{"compound": "Σ11 (7 7 10)/(1 1 14)[1-10] asymmetric tilt grain boundary in bcc Ta", "method": "r²SCAN", "remark": "a lower structure may exist; may depend on the cell's size", "closest Ta-Ta approach [Å]": 2.54}